* hafnium titanium osmium arsenide HfTiOs2As2 (space group Amm2): DFT (r2SCAN) (remark: doubtful: it includes the strain energy of another functional's geometry) formation energy -0.6 eV per atom